calcite-type cadmium carbonate, P = 1.5 GPa by GLLB-SC => calculated Eg 5.28 eV